crystal; space group; functional; magnetic moment per atom [μB/atom]
SrRh6As4; I4/mmm; r²SCAN; 0.00
CaAc2Sb4; P-4m2; GGA-PBE; 0.00